DFT results

Compound  System  Method  Remark  Isotropic ⁹¹Zr hyperfine coupling a [MHz]
monoclinic ZrO₂  chlorine–vacancy defect pair (ClO–VO), charge 0, spin 1/2, on the O site with 3 Zr at a mean 2.09 Å and the O site with 3 Zr at a mean 2.09 Å, about C1 symmetry, nucleus: Zr with 5 O at 2.11 to 2.34 Å and 1 Cl at 2.42 Å, with the most spin  PBEsol on HSE06 geometries  hardly checked against measurements for such a metal; much of the isotropic part may be the PAW potential's error; the isotropic part is numerically unsure by about 3 MHz; the orbital term is left out, and may be large; the isotropic part lacks core polarization  27.7